Calculated properties

Compound	Case	Method	Remark	Result
amorphous InGaZnO4	Ga atom (bonded to 4 O; to 5 O without the defect; 2.02 Å from the defect) at an O vacancy with one H 2.3 Å away (charge +1; as H on metal; the missing O was bonded to 1 In, 1 Ga and 2 Zn; the metals nearest to the vacant site are Ga at 2.0 Å, Zn at 2.2 Å, Zn at 2.4 Å, In at 3.0 Å and Ga at 3.1 Å)	HSE06 on r2SCAN geometries	such values missed their lab check; a learned potential made the glass	⁷¹Ga quadrupole coupling constant (C_Q) 33.6 MHz
amorphous In-Ga-Zn-O (In:Ga:Zn = 3:2:1)	Ga atom (bonded to 5 O; 3.39 Å from the defect) at an O vacancy (charge 0; the missing O was bonded to 1 In and 2 Ga; nearest metals Ga at 1.5 Å, In at 1.9 Å, Ga at 2.2 Å, Ga at 3.4 Å and Ga at 3.5 Å)	HSE06 on r2SCAN geometries	such values missed their lab check; a learned potential made the glass; the sign means little, as η is near 1	⁷¹Ga quadrupole coupling constant (C_Q) 17.4 MHz
non-crystalline Ga-Zn oxide of metal composition Ga:Zn = 1:1	Ga atom (bonded to 4 O at 1.84 to 1.92 Å), defect-free, quenched sample 3	DFT (r2SCAN)	such values missed their lab check; a learned potential made the glass	⁷¹Ga quadrupole coupling constant (C_Q) 13.1 MHz; asymmetry parameter η of the electric field gradient tensor 0.32
amorphous In-Ga-Zn-O (In:Ga:Zn = 1:3:6)	Ga atom (bonded to 4 O at 1.82 to 1.89 Å) (the lower in coupling of 2 such), defect-free, quenched sample 7	DFT (r2SCAN)	such values missed their lab check; a learned potential made the glass	⁷¹Ga quadrupole coupling constant (C_Q) 13.0 MHz; asymmetry parameter η of the electric field gradient tensor 0.37